{"formula": "ScVInC", "sg": "P-6m2", "xc": "PET-OMat-S (machine-learned potential)", "average volume per atom [Å3/atom]": 15.8}